## Ni (space group Fm-3m), crystal surface cut parallel to the (3 -1 1) plane, vicinal to (100), no surface reconstruction
r²SCAN+rVV10 on rescaled PBEsol geometries results
remark: not checked against measurements
surface energy σ: 2.88 J/m^2

## cubic Y2O3 (space group Ia-3), Al_{Y}-V_{O} complex, charge +1, spin 1/2, on the Y site with 6 O at a mean 2.28 Å, about C1 symmetry, nucleus: O with 4 Y at 2.20 to 2.36 Å, 6.09 Å from the atom with the most spin
HSE06 results
p-orbital spin population in the atom's PAW sphere: 0.006 electrons

## α-cristobalite SiO2(101) with 4.9 single silanols per nm², band of the O-H stretch of weakly hydrogen-bonded OH bonded to Si (the lower in wavenumber of 2 such; one mode per cell) at the reacting site before the step O-H* + InMe3 → O-InMe2* + CH4, 1.6 nm² cell
GGA-PBEsol results
remark: such values missed their lab check in r2SCAN+rVV10
ω_harm: 3493 cm^-1

## amorphous GeSe, reaction Ge-Se + CH3OH → Ge-OCH3 + H-Se of one molecule with one Ge-Se bond, at one 2.58 Å bond picked as typical, with the attacked Ge bonded to 2 Se and 1 Ge, and the leaving Se to 3 Ge at angles of 92° and 93° to the bond
rev-vdW-DF2 on r²SCAN+rVV10 geometries results
remark: the same calculation in r2SCAN+rVV10 missed its lab check on reaction energies; a learned potential made the glass; other bonds change too; includes a lasting rearrangement of the glass
ΔE_r with respect to the isolated gas molecule and the empty glass host (exothermic if < 0): 1.71 eV

## Hf/N-terminated HfN(100) with adsorbed Hf(HF)NF
rev-vdW-DF2 results
remark: this method missed its lab check; some starts fell apart, so it may be short-lived
formation energy relative to Hf(s), HF(g), NH3(g) and H2(g): -3.09 eV

## SrTiO3 in the amorphous state, reaction Ti-O + NH3 → Ti-NH2 + H-O of one molecule with one Ti-O bond, at one 1.77 Å bond chosen for a low-energy saddle point, where the Ti under attack has 5 O neighbours and the leaving O has 1 Ti and 3 Sr, its other bonds lying at 91°, 100° and 147° to this one
r²SCAN on r²SCAN+rVV10 geometries results
remark: not checked against measurements; a learned potential made the glass; other bonds change too; the search is unsure in glasses with a metal
E(pre-reaction complex) − E(empty glass) − E(free molecule): 0.47 eV

## hydroxylated (-111) face of monoclinic-phase HfO2 with singly coordinated OH at 2.3 nm⁻² and bridging OH at 2.3 nm⁻², band of the bend of OH bonded to Al and Hf (the higher in wavenumber of 2 such; one mode per cell) at the reacting site after the step O-H* + AlEt3 → O-AlEt2* + C2H6, 1.3 nm² per periodic cell
GGA-PBEsol results
remark: not checked against measurements; the product may have lower forms; rough, from few k-points
I_IR per cell (in-plane, x + y): 64 km/mol

## Hf-site Zn near the a-HfO2/a-InGa3Zn2O8 interface, site in the amorphous HfO2 film, 0.9 Å off interface 2, CN = 6 (O)
HSE06 results
remark: one site in one model; a metastable level; involves a charge at which the stack's own anions bond to each other; this method missed its lab check; includes rebonding
offset ΔQ of the potential energy minima in the configuration coordinate diagram, 0/-1: 8.1 amu^½ Å

## B–N bond breaking in the BN model cluster B(NH2)2–NHB(NH2)2 by H3O⁺ acid hydrolysis in water, 3 extra explicit H2O, [etchant] = 1 M, associative pathway
r²SCAN-D4/SMD//B3LYP-D4 results
remark: this method missed its lab check
G(reactant complex) − G(separated reactants) at 25 °C: -12.8 kJ mol⁻¹
relative Gibbs energy of TS1 (B-O formation, 25 °C, separated reactants taken as zero): 18.1 kJ mol⁻¹
ΔG of the first intermediate (adduct) vs. separated reactants at 25 °C: 3.6 kJ mol⁻¹
ΔG‡(TS2, H transfer) measured from the separated reactants at 25 °C: 0.1 kJ mol⁻¹
G(INT2, adduct) − G(separated reactants) at 25 °C: -32.4 kJ mol⁻¹
G_rel of the 3rd TS (H transfer, T = 25 °C, zero at separated reactants): -35.8 kJ mol⁻¹

## intermediate of the gas-phase ligand exchange MgCp2 + Al(CH3)3 → Mg(CH3)Cp + Al(CH3)2Cp, singlet state, old and new bonds both present
ωB97X-D3(BJ) results
length of the Mg–C bond that is cleaved in the reaction: 2.41 Å
magnesium-carbon bond order from Mayer analysis for the bond that the reaction breaks: 0.58
length of the Al–C bond that is cleaved in the reaction: 2.04 Å
aluminum-carbon bond order from Mayer analysis for the bond that the reaction breaks: 0.78
Mg-C internuclear distance for the bond formed in going from reactants to products: 2.32 Å
Mayer bond index of the Mg-C bond that the reaction creates: 0.38

## elementary step H2O* → OH* + H* on F-covered Rh(111) with 11.9 preadsorbed F atoms per nm², slab cell with a surface area of 1.01 nm²
rev-vdW-DF2 results
d_TS(O-H), breaking bond: 1.69 Å
ν_imag of the transition state (magnitude, slab frozen): 768 cm^-1
total net Bader charge of the adsorbed species in the TS geometry: -0.08 e
zero-point vibrational energy correction to the forward reaction barrier: -0.22 eV

## bond scission in SiBr2* yielding SiBr* + Br* on Si-terminated NbSi2(10-12) after adsorption of an additional 15.6 Si atoms nm⁻², slab cell with a surface area of 1.53 nm²
optB88-vdW//rev-vdW-DF2 results
remark: the same calculation in rev-vdW-DF2 missed its lab check on clean surfaces' barriers; the layer has a lower arrangement that the search missed; the surface itself rearranges; the layer is metastable
transition-state energy relative to the gas-phase reactant: -2.56 eV
TS energy shift, covered minus clean surface, gas-referenced: -0.60 eV